gaseous PS, name: phosphorus monosulfide; r²SCAN-D4//ωB97X-D3(BJ) (remark: not checked against measurements); VIE 8.15 eV; adiabatic ionization potential 8.11 eV; vertical electron affinity EA_v 1.49 eV; adiabatic electron affinity EA_ad 1.70 eV; vertical detachment energy of the anion 1.78 eV
gas-phase ion-pair formation e⁻ + Co(acac) → Co⁺ + acac⁻ + e⁻, acac: acetylacetonato; PBE0-D3(BJ)//ωB97X-D3(BJ) (remark: not checked against measurements); thermochemical reaction threshold ΔE(0 K) 8.60 eV
wurtzite Al0.67Sc0.33N with Be on 18.8% of the cation sites and compensating vacancies on 6.25% of the N sites, stress-free, one quasi-random Al23Sc16Be9N45 cell; LDA (remark: the same calculation in r2SCAN+rVV10 missed its lab check); electromechanical coupling coefficient k_t² 28.4 %
bare Mo(110), TaCl5 adsorbed, 1.12 nm² cell, gas at 10 Pa; transition-state theory on r²SCAN+rVV10; log10 of the equilibrium fractional coverage by the intact molecule at 250 °C, ignoring reactions 0.0
AlN(10-10), with one NH2 on each top Al and one H on each top N, Cl atom (no bond to the surface; accepting 5 H bonds from N) of reacted HCl (split into Cl (with no bond to the surface) and H (on N)), coverage 1.08 per nm²; r²SCAN ΔSCF on r²SCAN+rVV10 geometries (remark: its lab check passed, but had no case like this; other products may be lower); Cl 2p3/2 XPS binding energy referred to the vacuum level of the surface before adsorption and calibrated to a single measured peak 201.30 eV
Al interstitial in a-TiN, inserted into the largest voids, then relaxed, average over sites; RPBE on r²SCAN geometries (remark: the same calculation in r2SCAN missed its lab check; a learned potential made the glass; the glass settled further at some sites; other atoms move most in some hops; some hops don't start from their lowest state; single hops understate the barrier to diffusion); activation energy of the lowest-barrier elementary jump 1.45 eV; insertion energy at the transition state of the easiest hop, with respect to bulk Al 2.10 eV
single Rh self-adatom on Rh(111) under 3% biaxial compression; transition-state theory on r²SCAN+rVV10 with PBEsol's prefactor (remark: not checked against measurements; the program warned about an electronic state; the slab's magnetism may be an artefact; only a scale, as the barrier is under 3 kT); single-path hopping rate in the most favorable direction at 250 °C 1.1e+11 s⁻¹; single-path hopping rate in the most favorable direction at 400 °C 2.1e+11 s⁻¹
amorphous HfO$_{2}$ with 6.7 OH/nm², reaction Hf(NMe2)4 → HfC8H24N4(H)* (in which the surface's O-H bond parts, with what it took from the surface in brackets; Hf(NMe2)4 = tetrakis(dimethylamido)hafnium) at a full inhibitor layer of pivalic acid (bound by tBuCOOH + OH* → C5H9O2* + H2O; 3.3 per nm²), 1.19 nm² supercell, gas pressure 10 Pa; transition-state theory on optB88-vdW//r²SCAN+rVV10 (remark: not checked against measurements; an unconfirmed saddle; one patch of a glass that a learned potential made; with estimated vibrations); log10 of the surface reaction rate constant relative to the adsorbed state, k in s⁻¹, T = 250 °C -7.0
fluorinated monoclinic ZrO2(-111), with 18.0 F per nm², ligand transfer F* + Si(CH3)4 → CH3* + SiF(CH3)3, which hands CH3 to a top Zr atom (originally bonded to 5 F and 3 O), 1.33 nm² cell; r²SCAN+rVV10 (remark: other bonds change too; the starting site has a lower form; the surface is metastable, as it has a lower form); interatomic C-Zr distance in the activated complex (bond made by the reaction) 2.28 Å; interatomic Si-F distance in the activated complex (bond made by the reaction) 2.35 Å; r(Si-C) at the TS, bond broken 2.82 Å; lower limit of the imaginary vibrational frequency at the transition state 132 1/cm
ruthenium aluminide in #221, Ag$_\text{Ru}$ center; r2SCAN; net Bader charge of silver -1.01 e; atomic magnetic moment of silver 0.0 μB; relaxation volume 3.6 Å3; shortest Ag-Al interatomic distance 2.69 Å; shortest Ag-Ru interatomic distance 2.95 Å
Ru in place of one Si atom 1.5 Å below the Si-terminated IrSi(011) surface, axes b < a < c; rev-vdW-DF2 (remark: this method missed its lab check on pure metals; a whole plane shifted sideways, so it may depend on the slab's size; reference state: a whole plane shifted sideways, so it may depend on the slab's size); energy of segregation from the corresponding site 4.5 Å deep to this site (negative if favorable) -0.35 eV
gaseous Zr(OEt)3⁻, singlet, anion of: triethoxozirconium; ωB97X-D3(BJ); Zr Hirshfeld charge 0.11 e; Hirshfeld charge on each ethoxo ligand -0.37 e
the reaction HCO* → CO* + H* on Ru/Si-terminated CsCl-type RuSi(110); r²SCAN+rVV10//rev-vdW-DF2 (remark: the same calculation in rev-vdW-DF2 missed its lab check; the saddle is mainly another motion than the bond's breaking); forward barrier E$_{a}$,fwd, referenced to the adsorbed reactant 0.42 eV
the gas-phase dissociation Cu(acac)(CO)⁺ → Cu(acac) + CO⁺, acac: acetylacetonato; ωB97M-V//ωB97X-D3(BJ) (remark: not checked against measurements); reaction energy for dissociation at 0 K 7.76 eV
amorphous Al2O3 with 7.2 OH per nm², surface Al atom (bonded to 5 O, and to O of the adsorbate; 1.9 Å below the adsorbate-free surface's top heavy atom) beside intact adsorbed tBuCOOH, coverage 0.90 per nm²; r²SCAN ΔSCF on r²SCAN+rVV10 geometries (remark: one small patch, and a learned potential made the glass; the surface is metastable, as it has a lower form; its calibration, in a metal, may not carry over); Al 2p3/2 XPS binding energy referred to the vacuum level of the surface before adsorption and calibrated to a single measured peak 80.01 eV
reaction Co(acac)* + H* → Co* + Hacac* on Co/Si-terminated CoSi(100), Hacac: acetylacetone (enol), acac: acetylacetonate; optB88-vdW//rev-vdW-DF2 (remark: this method puts whole depositions too far uphill); ΔE$_{rxn}$ (species adsorbed separately) 0.80 eV